Calculated properties

α-cristobalite SiO2(101) with 4.9 Q3 silanols (single Si-OH) per nm², reaction O-H* + SiMe3Cl → O-SiMe3* + HCl (first ligand exchange), periodic surface cell, 1.63 nm² by r2SCAN+rVV10 => Bader charge of the reacting O atom at the transition state -1.50 e, Bader charge of the reacting H atom at the transition state 0.63 e, Bader charge of the reacting Si atom at the transition state 2.88 e, Bader charge of the reacting Cl atom at the transition state -0.72 e